First-principles data

formula; space group; system; method; result; expt.
ordered Mg0.25Cd0.25Zn0.5O; Pmn21; (100) facet; DFT (r2SCAN); surface energy γ 1.2 J/m²; -
Ga2SnO4F2; Pnma; -; hybrid DFT (HSE06); "computed min. direct gap 4.11 eV; computed electronic band gap Eg with SOC included 4.12 eV; D_calc 5.45 g/cm3; formation energy ΔEcp relative to the most competing phases 53 meV per atom"; -
La4Zn2O; I4/mmm; -; DFT (r2SCAN); lowest principal value of ρe-ph at 300 K from the r2SCAN functional 50.87 μΩ cm; -
CdSiSb2; I-42d; -; r²SCAN+rVV10; ΔHf 0.0 eV per atom; -
Ho6NpO12; R-3; -; DFT (r2SCAN); mean atomic volume 14 Å³ per atom; -
HfZrTaW3; R3m; -; DFT (r2SCAN); mean atomic volume 19 Å³ per atom; -
Bi(TeO3)I; P21/c; -; r²SCAN+rVV10; B0 29 GPa; -
γ′-TiCo3; -; -; DFT (r2SCAN); ΔHf -0.2 eV per atom; -
BaAl(BO3)F2; P-62c; (11-24) surface; DFT (r2SCAN); surface energy γ 0.8 J/m²; -
Rb2LiNbSe4; Fddd; -; r²SCAN+rVV10 with independent particles and HSE06's gap, at long wavelengths; "long-wavelength birefringence in the independent-particle approximation 0.079; long-wavelength refractive index (IPA) 2.19"; -
ScNiGa3; Pnma; -; r²SCAN, from the optical spectrum; Drude plasma energy ħω_p 3.60 eV; -
Y3Pt4Ge6; P21/m; (010) surface; DFT (r2SCAN); vacuum work function 4.2 eV; -
Sc4V2O9; P-3c1; -; DFT (r2SCAN); B0 196 GPa; -
ScCrC2; P63/mmc; -; DFT (r2SCAN); total magnetic moment per atom 0.0 Bohr magnetons per atom; -
pyrochlore Lu2Sn2O7; -; -; Slack's formula on r²SCAN's elastic constants; lattice thermal conductivity at 300 K from the Slack model 9.8 W m-1 K-1; -
TaI2Br2; Immm; -; HSE06+D3; total magnetic moment per atom 0.0 Bohr magnetons per atom; -
Ba3ZnGa; Amm2; -; rev-vdW-DF2; total magnetic moment per atom 0.0 Bohr magnetons per atom; -
CaLaN4; C2; -; r²SCAN, harmonic; "minimum optical phonon frequency at q = 0 (r2SCAN, imaginary given as negative) 139 cm^-1; ω_max(Γ) (r2SCAN, no LO-TO splitting) 1477 cm^-1; min. cell-doubling phonon freq. (r2SCAN, imaginary as negative) 55 cm^-1; r2SCAN most negative phonon frequency (0 if no imaginary modes) 0 cm^-1; highest r2SCAN phonon frequency 1477 cm^-1; average phonon frequency ⟨ω⟩ calculated with r2SCAN 374 cm^-1"; -
Sb2OS2; P4/nmm; -; rev-vdW-DF2; "D_calc 5.31 g/cm3; formation energy ΔEcp relative to the most competing phases 33 meV per atom"; Sb2OS2 (kermesite, P-1): density = 4.68 g/cm³ (specific gravity)
WAl12; Im-3; -; Eliashberg theory (on r²SCAN's linear response, with PBEsol's spin-orbit correction); "r2SCAN electronic specific heat coefficient γ, including any spin-orbit correction 10.44 mJ/(mol K²); anisotropic Eliashberg Tc with the r2SCAN functional (incl. SOC correction, if any) 0.0 K; electron-phonon coupling strength 0.31; r2SCAN-based isotropic Migdal–Eliashberg critical temperature corrected for spin-orbit interaction where applicable 0.0 K; λ⟨ω²⟩ (r2SCAN, with any SOC correction) 268 meV²; logarithmic average phonon frequency ω_log 25.3 meV"; -
Ba2Mo3O10; C2/m; -; r²SCAN+rVV10; "D_calc 6.00 g/cm3; formation energy ΔEcp relative to the most competing phases 68 meV per atom; E_coh per atom 5.99 eV per atom; density of states at the Fermi energy 0.03 per eV per atom"; -
NiWO4; P2/c; -; r²SCAN+U; total magnetic moment per atom 0.0 Bohr magnetons per atom; -
cristobalite-type BAsO4; I-4; temperature: 300, mass of: As, mass: 11.0; Boltzmann equation in r²SCAN, with As's mass set to 11; "κl,avg (300 K, BTE, r2SCAN, mass of one element modified) 39.88 W m-1 K-1; phonon thermal conductivity κph in the highest-κ direction at 300 K, from the Boltzmann equation with r2SCAN and a modified mass for one element 41.30 W m-1 K-1; minimum over directions of the lattice thermal conductivity κl at 300 K from r2SCAN Boltzmann transport with mass substitution on one element 37.04 W m-1 K-1; ratio of κph along the most conductive direction to that along the least conductive at 300 K with one element assigned a different mass (Boltzmann transport, r²SCAN meta-GGA) 1.11; orientationally averaged lattice thermal conductivity κl at 300 K with monoisotopic elements and mass substitution on one species (Peierls–Boltzmann equation, r2SCAN) 40.11 W m-1 K-1; average phonon linewidth-to-frequency ratio at 300 K from the r2SCAN Boltzmann transport equation with the mass of one element modified 0.68 %"; -
full-Heusler Fe2VSi; -; gap: HSE06, wavelength: 193, period: 100, width: 30, height: 150; r²SCAN, with independent particles; "optical constant n of the film at a wavelength of 193 nm 1.80; Im(ñ) of the film at 193 nm 2.04"; -
Zr2NiSi; P21/m; -; DFT (r2SCAN); "shear modulus μ 67 GPa; Young's modulus 173 GPa"; -
CuMnGaS3; Cm; temperature: 300, mass of: S, mass: 79.0; Boltzmann equation in r²SCAN, with S's mass set to 79; "average phonon linewidth-to-frequency ratio at 300 K from the r2SCAN Boltzmann transport equation with the mass of one element modified 2.01 %; relative coherence contribution to the lattice thermal conductivity at 300 K (BTE, r2SCAN, one element's mass changed) 1.58 %; relative weight of four-phonon processes in the scattering of heat-conducting phonons at 300 K after changing the mass of one atomic species (r2SCAN Boltzmann transport) 13.3 %; phonon mean free path at 50% cumulative lattice thermal conductivity at 300 K (BTE, r2SCAN, one element's mass changed) 117.7 nm"; -
Sr3GeN3; R-3; -; Boltzmann equation in r²SCAN; "fraction of the phonon thermal conductivity carried by interband tunneling at 300 K (r2SCAN BTE) 5.21 %; lattice thermal conductivity anisotropy ratio κ_max/κ_min at 300 K (BTE, r2SCAN) 1.13; κ_lat along the lowest-conductivity axis (T = 300 K, BTE, r²SCAN) 4.39 W m-1 K-1; average phonon linewidth-to-frequency ratio at 300 K from the Boltzmann transport equation with r2SCAN 1.98 %; lattice thermal conductivity (κxx + κyy + κzz)/3 at 300 K in r2SCAN 4.76 W m-1 K-1"; -
BN; P63/mmc; -; DD-r²SCANH; computed band gap 6.0 eV; band gap = 5.9 eV (hexagonal, direct)
GeSi2S6; C2/c; -; r²SCAN+rVV10; max. principal κL (300 K, BTE, r2SCAN) 4.21 W m-1 K-1; -
Cu2CdSnTe2Se2; C2; -; hybrid DFT (HSE06); "computed min. direct gap 0.73 eV; computed electronic band gap Eg with SOC included 0.59 eV; D_calc 5.81 g/cm3; formation energy ΔEcp relative to the most competing phases 10 meV per atom"; -
MgZn3Te4; I-42m; -; r²SCAN's bands fitted to HSE06's (with spin-orbit coupling); Eg of the adopted band structure in HSE06 with spin-orbit interaction 2.18 eV; -
SrAg4Cd; P-6m2; (10-10) facet; DFT (PBEsol); surface energy γ 0.8 J/m²; -